First-principles data

compound	case	functional	remark	result
amorphous Al2O3 surface bearing 7.2 OH groups per nm²	reaction O-H* + MoCl5 → O-MoCl4* + HCl at a full inhibitor layer of 1,2,4-triazole (bound by triazole + OH* → C2H2N3* + H2O; 2.7 per nm²), supercell area of 1.11 nm²	rev-vdW-DF2//r2SCAN+rVV10	not checked against measurements; one patch of a glass that a learned potential made; the slab has a lower form	transition-state energy (relative to the separated reactants) -0.23 eV; activation barrier (from the adsorbed state) 1.29 eV; shift of the transition-state energy by the inhibitor (inhibited less uninhibited surface, each at its best site) 0.78 eV; reaction energy (from the separated reactants to the adsorbed products) -1.07 eV; reaction energy (from the separated reactants to the separated products) -0.77 eV
gaseous tetracarbonylnickel (Ni(CO)4)	Ni atom (bonded to 4 C), one molecule in free space	r2SCAN+rVV10	-	bond length Ni-C 1.79 Å